Formula & Case & Theory & Remark & Kinetic energy of the departing fragment along the surface normal at t = 97.76 fs [eV] & Kinetic energy of the departing fragment along the surface normal at t = 117.91 fs [eV] & Kinetic energy of the departing fragment along the surface normal at t = 138.57 fs [eV] & Kinetic energy of the departing fragment along the surface normal at t = 159.58 fs [eV] & Kinetic energy of the departing fragment along the surface normal at t = 180.8 fs [eV] & Kinetic energy of the departing fragment along the surface normal at t = 204.5 fs [eV] \\
\hline
reconstructed F-terminated a-HfO$_{2}$ surface & recoil ejection of HfF from the surface, outward-normal kick to the whole HfF group incl. shared ligands, 4 Hf-O, 2 Hf-F and 1 F-Hf bonds to the surface, Hf 3.49 Å below the highest atom, 1.19 nm² cell, 0 K, one trajectory, 26.12 eV recoil, departing fragment = kicked atoms plus ligands that stayed on them, minus any that broke away & r²SCAN molecular dynamics & a learned potential made the glass & 6.37 & 6.16 & 5.79 & 5.56 & 4.93 & 3.85 \\